DFT results

With r²SCAN+rVV10, we obtain for a rock-salt CdO(100)/cubic GaN(110) stack an ideal work of separation (W_sep) of 1.07 J/m^2, a d_min (film–substrate) of 2.01 Å and an interface dipole of -1.47 eV.
With r²SCAN+rVV10 with HSE06 band edges, we obtain for tetragonal WO3(001)/cubic Si(100) a ΔE_v (WO3 relative to Si) of -1.74 eV and a ΔE_c (WO3 relative to Si) of -1.19 eV.
Calculations on RuAl(110) in contact with ZrO2(101) (tetragonal zirconia type) with r²SCAN+rVV10 with HSE06 band edges yield an electron Schottky barrier of 1.81 eV.
With r²SCAN+rVV10, we obtain for a tetragonal LaOCl(001)/β-Mo2N(001) stack (remark: carriers leaked into the film; an idealized interface; this method failed its lab check) an inverse interface capacitance (electronic response only) of -1.7 m²/F and an extra SiO₂-equivalent thickness with electronic screening only of -0.6 Å.
Calculations on pyrite-type PdAs2(110) on a cubic ZrO2(110) substrate with r²SCAN+rVV10 with HSE06 band edges (remark: this method failed a lab check: a barrier's change between two metals on one substrate) yield an electron Schottky barrier of 1.35 eV and a hole Schottky barrier of 3.65 eV.
Calculations on the junction between GaP and GaAs0.125P0.75Sb0.125, (001) orientation, at the in-plane lattice constant of GaP with HSE06 + SOC yield a ΔE_c (GaAs0.125P0.75Sb0.125 relative to GaP) of -0.107 eV, a ΔE_v (GaP relative to GaAs0.125P0.75Sb0.125) of -0.549 eV, a theoretical band gap of GaP of 2.218 eV and a theoretical band gap of GaAs0.125P0.75Sb0.125 of 1.562 eV.
With r²SCAN+rVV10, we obtain for a hexagonal Ti2AlC(0001)/rhombohedral NaNO3(11-20) stack (remark: this method failed a lab check: work of separation) an ideal work of separation (W_sep) of 7.76 J/m^2.
Calculations on P-4m2 InGaP2(001) [zincblende (100)] on F-43m BeTe(100), fit 2 with r²SCAN+rVV10 with HSE06 band edges (remark: not checked against measurements) yield a ΔE_v (InGaP2 relative to BeTe) of -0.44 eV and a ΔE_c (InGaP2 relative to BeTe) of -1.04 eV.
With r²SCAN with HSE06 band edges, we obtain for a Gd5Si3/Si(100) stack, with W segregation (remark: this method failed its lab check; 4f levels left out) an electron Schottky barrier of 0.25 eV and a hole Schottky barrier of 0.87 eV.
Calculations on a hexagonal WC(10-10)/cubic In2O3(110) stack with r²SCAN+rVV10 (remark: this method failed a lab check: work of separation) yield an ideal work of separation (W_sep) of 1.82 J/m^2.
Calculations on the junction between BaSn0.5Ti0.5O3 and BaSnO3, (001) orientation, at the in-plane lattice constant of BaSnO3 with a dielectric-dependent hybrid + SOC (remark: this method failed a lab check: barrier for electrons) yield a ΔE_c (BaSnO3 relative to BaSn0.5Ti0.5O3) of -1.871 eV.
With r²SCAN with HSE06 band edges, we obtain for an AuSb2/InAlAs2(001) stack (remark: this method failed its lab check) an electron Schottky barrier of 0.79 eV and a hole Schottky barrier of 0.57 eV.